PBEsol run on Pt2PdCu3 (P4/mmm, no. 123) finished: calculated VBM–CBM gap = 0.00 eV
HSE06 run on Al5AsSb4 (R3m, no. 160), pressurized to 0.5 GPa finished: calculated minimum direct energy gap = 1.086 eV
r2SCAN+rVV10 run on Pb3TeSe8 (R-3m) finished: calculated density = 7.121 g/cm3, mean nearest-neighbour distance = 2.810 Å, unit-cell parameter a = 7.939 Å, length of lattice vector c = 17.70 Å, Pb-site bond length averaged over the 6 nearest neighbours = 2.860 Å
EAM (force field) run on MoPt3Cu2 (P4/mmm, no. 123) finished: mean atomic volume = 13.8 A^3/atom
r2SCAN run on MgGa2SiN4 (I-42m), at 9 GPa finished: static k value = 8.5
PBEsol+D3(BJ) run on Sr2As2O2TeSe2 (C2/m, no. 12) (remark: doubtful: it includes the strain energy of another functional's geometry) finished: alloy formation enthalpy from the C2/m parent compounds Sr2As2O2Te3 and Sr2As2O2Se3 = 24.11 meV per atom
r2SCAN run on SrPtGe3 (Fmm2, no. 42) finished: length of lattice vector c = 10.10 Å, calculated density = 8.066 g/cm3, mean nearest-neighbour distance = 2.660 Å, average nearest-neighbor distance around Sr (CN = 17) = 3.420 Å
rVV10 run on GeSbTe3 (R-3, no. 148) (remark: doubtful: differences from other cells or methods may come from unequal k-meshes, smearings or other settings) finished: lowest q = 0 optical phonon frequency ν_opt (minus sign if imaginary) = 33.69 cm-1
r2SCAN run on Fe2Pt3 (I4/mmm, no. 139), at the lattice parameters of Fe2Ni3 finished: density of states within about 0.2 eV of the Fermi energy = 0.511 states/eV per atom, DOS spin polarization near EF = -6.37 %, max. atomic spin moment ms = 2.821 Bohr magnetons
PBEsol run on KNa3C4N4 (Fmm2, no. 42) (remark: doubtful) finished: electron effective mass m* = 2.10 m₀
WC run on Mg2Cd3Se3S2 (Cm, no. 8) (remark: doubtful: it includes the strain energy of another functional's geometry) finished: alloy formation enthalpy from the Cm parent compounds Mg2Cd3Se5 and Mg2Cd3S5 = 4.254 meV per atom
PBEsol run on CaZnAl6 (P4/mmm) finished: intrinsic resistivity at 300 K = 28.1 μΩ·cm
PBEsol run on Mg2BiS (R-3m) finished: mean atomic volume = 21.9 A^3/atom
HLE17 run on stannite Cu2CdGeSe4 (I-42m, no. 121) finished: calculated VBM–CBM gap = 0.46 eV; vs experimental value: band gap 1.29 eV (stannite, 300 K, indirect)
LDA run on Mg4ZrSnO8 (P2/m, no. 10) finished: electron effective mass m* = 0.42 m₀
PBEsol run on Ti2GeSi3 (Cm) finished: density of states within about 0.2 eV of the Fermi energy = 0.486 states/eV per atom, direction-averaged ωp = 5.838 eV, ρ0λ averaged over transport directions = 9.812 10⁻¹⁶ Ω m²